r2SCAN gives SrCa4Pd5 (P4/mmm) an interband ε2 at 0.5 eV of 28, an interband ε2 at 0.75 eV of 40, an interband ε2 at 1 eV of 55, an interband ε2 at 1.25 eV of 34, an interband ε2 at 1.5 eV of 20 and an interband ε2 at 2 eV of 8.3.
r2SCAN+rVV10 gives KPaS2 (R-3m, no. 166) an interband ε2 at 0.5 eV of 10, an interband ε2 at 0.75 eV of 9.5, an interband ε2 at 1 eV of 8.8, an interband ε2 at 1.25 eV of 7.4, an interband ε2 at 1.5 eV of 5.5 and an interband ε2 at 2 eV of 5.0.
r2SCAN gives Ti2RhC (R-3m, no. 166) an interband ε2 at 3 eV of 20 and an interband ε2 at 5 eV of 12.
r2SCAN predicts that La2Pd4ZnSb3 (P-4m2, no. 115) has an interband ε2 at 0.5 eV of 75, an interband ε2 at 0.75 eV of 34, an interband ε2 at 1 eV of 19, an interband ε2 at 1.25 eV of 18, an interband ε2 at 1.5 eV of 15 and an interband ε2 at 2 eV of 14.
r2SCAN gives Pd8Zn2Se (P4/mmm, no. 123) an interband ε2 at 0.5 eV of 60, an interband ε2 at 0.75 eV of 44, an interband ε2 at 1 eV of 44, an interband ε2 at 1.25 eV of 44, an interband ε2 at 1.5 eV of 37 and an interband ε2 at 2 eV of 20.
r2SCAN gives HfZrNi2Cu2In2 (P-4m2) an interband ε2 at 3 eV of 14 and an interband ε2 at 5 eV of 12.
r2SCAN gives YNiSi (P-6m2, no. 187) an interband ε2 at 3 eV of 3.7 and an interband ε2 at 5 eV of 7.9.
r2SCAN gives Rh3ZnIn3 (R-3m, no. 166) an interband ε2 at 0.5 eV of 69, an interband ε2 at 0.75 eV of 63, an interband ε2 at 1 eV of 31, an interband ε2 at 1.25 eV of 22, an interband ε2 at 1.5 eV of 25 and an interband ε2 at 2 eV of 18.
r2SCAN predicts that BaPdZn (P63/mmc, no. 194) has an interband ε2 at 3 eV of 8.1 and an interband ε2 at 5 eV of 2.2.
r2SCAN gives Ca2MgZn3In4 (P-4m2) an interband ε2 at 0.5 eV of 29, an interband ε2 at 0.75 eV of 22, an interband ε2 at 1 eV of 20, an interband ε2 at 1.25 eV of 19, an interband ε2 at 1.5 eV of 23 and an interband ε2 at 2 eV of 23.
r2SCAN gives Sr2Rh3As4 (P4mm, no. 99) an interband ε2 at 3 eV of 7.9 and an interband ε2 at 5 eV of 6.5.
r2SCAN gives Zr3TiNb3N8 (R-3m) an interband ε2 at 0.5 eV of 69, an interband ε2 at 0.75 eV of 41, an interband ε2 at 1 eV of 27, an interband ε2 at 1.25 eV of 16, an interband ε2 at 1.5 eV of 13 and an interband ε2 at 2 eV of 4.8.
r2SCAN gives ScWB4 (Immm, no. 71) an interband ε2 at 3 eV of 12 and an interband ε2 at 5 eV of 8.5.
r2SCAN gives TiBe3 (R-3m, no. 166) an interband ε2 at 0.5 eV of 49, an interband ε2 at 0.75 eV of 39, an interband ε2 at 1 eV of 33, an interband ε2 at 1.25 eV of 26, an interband ε2 at 1.5 eV of 23 and an interband ε2 at 2 eV of 19.
r2SCAN gives Ta3Ru (Cmcm, no. 63) an interband ε2 at 0.5 eV of 75, an interband ε2 at 0.75 eV of 58, an interband ε2 at 1 eV of 52, an interband ε2 at 1.25 eV of 49, an interband ε2 at 1.5 eV of 44 and an interband ε2 at 2 eV of 33.
r2SCAN gives Cu3Au8In2 (Cmmm, no. 65) an interband ε2 at 3 eV of 9.2 and an interband ε2 at 5 eV of 4.3.
r2SCAN+rVV10 predicts that ordered Ba0.5Sr0.5Bi2 (Pm, no. 6) has an interband ε2 at 3 eV of 12 and an interband ε2 at 5 eV of 5.5.
r2SCAN gives Sc2MgPt4In (P4/mmm, no. 123) an interband ε2 at 0.5 eV of 92, an interband ε2 at 0.75 eV of 46, an interband ε2 at 1 eV of 32, an interband ε2 at 1.25 eV of 14, an interband ε2 at 1.5 eV of 9.7 and an interband ε2 at 2 eV of 5.3.
r2SCAN+rVV10 gives La2InBi5 (Cmmm, no. 65) an interband ε2 at 0.5 eV of 159, an interband ε2 at 0.75 eV of 79, an interband ε2 at 1 eV of 42, an interband ε2 at 1.25 eV of 29, an interband ε2 at 1.5 eV of 24 and an interband ε2 at 2 eV of 23.
r2SCAN predicts that MgPd4Sn3 (I4/mmm, no. 139) has an interband ε2 at 0.5 eV of 50, an interband ε2 at 0.75 eV of 49, an interband ε2 at 1 eV of 42, an interband ε2 at 1.25 eV of 26, an interband ε2 at 1.5 eV of 18 and an interband ε2 at 2 eV of 10.
r2SCAN predicts that Nb7Rh (R-3m, no. 166) has an interband ε2 at 3 eV of 18 and an interband ε2 at 5 eV of 15.
r2SCAN predicts that Y3Pt2Zn (P4/mmm, no. 123) has an interband ε2 at 3 eV of 7.6 and an interband ε2 at 5 eV of 11.
r2SCAN predicts that Pd6AgAu (P4/mmm, no. 123) has an interband ε2 at 0.5 eV of 60, an interband ε2 at 0.75 eV of 38, an interband ε2 at 1 eV of 32, an interband ε2 at 1.25 eV of 26, an interband ε2 at 1.5 eV of 23 and an interband ε2 at 2 eV of 16.
r2SCAN gives CaPt2Sb2 (P21/m) an interband ε2 at 3 eV of 9.6 and an interband ε2 at 5 eV of 7.2.
r2SCAN+rVV10 predicts that Mg3GaBi2 (C2/m, no. 12) has an interband ε2 at 3 eV of 18 and an interband ε2 at 5 eV of 4.9.
r2SCAN predicts that CoPd3Pt4 (I4/mmm) has an interband ε2 at 0.5 eV of 125, an interband ε2 at 0.75 eV of 77, an interband ε2 at 1 eV of 57, an interband ε2 at 1.25 eV of 46, an interband ε2 at 1.5 eV of 37 and an interband ε2 at 2 eV of 22.
r2SCAN predicts that LaY4Cu5 (P4/mmm, no. 123) has an interband ε2 at 3 eV of 8.0 and an interband ε2 at 5 eV of 8.4.
r2SCAN predicts that TiRhSn (P-62m, no. 189) has an interband ε2 at 0.5 eV of 24, an interband ε2 at 0.75 eV of 31, an interband ε2 at 1 eV of 26, an interband ε2 at 1.25 eV of 25, an interband ε2 at 1.5 eV of 29 and an interband ε2 at 2 eV of 29.
r2SCAN+rVV10 predicts that Ba6In2NF (Fm-3m, no. 225) has an interband ε2 at 3 eV of 5.8 and an interband ε2 at 5 eV of 3.6.
r2SCAN predicts that YMgNi (C2/m, no. 12) has an interband ε2 at 3 eV of 11 and an interband ε2 at 5 eV of 4.8.
r2SCAN predicts that HfFe3Ge2 (P63/mmc, no. 194) has an interband ε2 at 3 eV of 12 and an interband ε2 at 5 eV of 11.
r2SCAN predicts that YRhZn (P-62m, no. 189) has an interband ε2 at 3 eV of 13 and an interband ε2 at 5 eV of 7.2.